Computed values

Formula; Space group; System; Method; Remark; Result
orthorhombic Ir3Rh3TiAl; Fmmm; -; DFT-PBEsol; -; "electronic DOS in a window of about ±0.4 eV centered on the Fermi energy 0.818 states/eV per atom; G_VRH 132.6 GPa; Hill-averaged Young's modulus 343.9 GPa; highest Gamma-point phonon wavenumber of the calculated cell 296.0 1/cm; alloy formation enthalpy from the Pmmm parent compounds Ir3Rh3Al2 and Ir3Rh3Ti2 -11.19 meV per atom; ν (Hill average) 0.297"
monoclinic Co2AgCu; Cm; neutral cobalt-on-copper antisite, supercell of 36 atoms; r²SCAN+rVV10; -; "electronic DOS in a window of about ±0.4 eV centered on the Fermi energy 0.604 states/eV per atom; spin polarization near the Fermi level -57.63 %; total magnetization of the cell 35.11 μ_B; maximum local spin moment 2.001 μ_B"
tetragonal BaGa3Al4; P4/mmm; -; BEEF-vdW; -; electronic DOS in a window of about ±0.4 eV centered on the Fermi energy 0.238 states/eV per atom
trigonal Zr3RhGa5; P31m; neutral gallium-on-zirconium antisite, supercell of 27 atoms; r²SCAN+SOC; -; electronic DOS in a window of about ±0.4 eV centered on the Fermi energy 0.397 states/eV per atom
hexagonal TaWS4; P-6m2; -; DFT (LDA); -; electronic DOS in a window of about ±0.4 eV centered on the Fermi energy 0.346 states/eV per atom
monoclinic Hf5S6Se2Te2; Cm; -; rVV10; doubtful: it relaxed to a cell whose proportions differ from the given one's by over 8%; electronic DOS in a window of about ±0.4 eV centered on the Fermi energy 0.141 states/eV per atom
orthorhombic LaYCu4Si4; Cmmm; -; rev-vdW-DF2; -; electronic DOS in a window of about ±0.4 eV centered on the Fermi energy 0.254 states/eV per atom
tetragonal Pt5SiBi; P4/mmm; neutral vacant platinum site (11-fold site), supercell of 28 atoms; DFT-PBEsol; -; electronic DOS in a window of about ±0.4 eV centered on the Fermi energy 0.421 states/eV per atom